Q: What does r2SCAN+U+rVV10 give for the sodium chromium bromide NaCrBr4 in C2/m?
A: The net magnetization is 0.5 μB per atom.

Task: estimate the r2SCAN+rVV10 result for the cesium yttrium uranium selenide Cs3Y3USe8 in R-3m.
Answer: net magnetization 0.1 μB per atom

Q: What does r2SCAN give for the cesium calcium palladium fluoride Cs2CaPd3F12 in R-3m?
A: The net magnetization is 0.0 μB per atom.

Task: estimate the r2SCAN result for La4Co2Pd intermetallic in I-42d.
Answer: net magnetization 0.0 μB per atom

Task: estimate the r2SCAN result for the barium indium germanide Ba4InGe3 in Pmm2.
Answer: net magnetization 0.1 μB per atom

Q: What does r2SCAN give for La3ZnIn3 intermetallic in C2/m?
A: The net magnetization is 0.1 μB per atom.

Q: What does r2SCAN give for the potassium sodium cerium fluoride K2NaCeF8 in I-4m2?
A: The net magnetization is 0.1 μB per atom.

Q: What does r2SCAN give for NiC2N4H2 in Pnnm?
A: The net magnetization is 0.2 μB per atom.

Task: estimate the r2SCAN+U result for AlNiO6Te in P42nm.
Answer: net magnetization 0.0 μB per atom

Q: What does r2SCAN+rVV10 give for the thallium ruthenium bromide Tl3RuBr6 in P21/c?
A: The net magnetization is 0.1 μB per atom.

Q: What does r2SCAN give for the bismuth vanadium selenide BiVSe2 in C2?
A: The net magnetization is 0.0 μB per atom.

Task: estimate the r2SCAN result for TaCr in P63/mmc.
Answer: net magnetization 0.0 μB per atom

Q: What does r2SCAN give for Fe2Pd7 in Fmmm?
A: The net magnetization is 1.0 μB per atom.

Task: estimate the r2SCAN result for ordered Ni7Ge0.5Si0.5 in P4/mmm.
Answer: net magnetization 0.5 μB per atom

Q: What does r2SCAN+U give for the iron oxide Fe17O18 in P-1?
A: The net magnetization is 0.0 μB per atom.

Task: estimate the r2SCAN+rVV10 result for the manganese gallium selenide MnGaSe3 in Cmc21.
Answer: net magnetization 0.8 μB per atom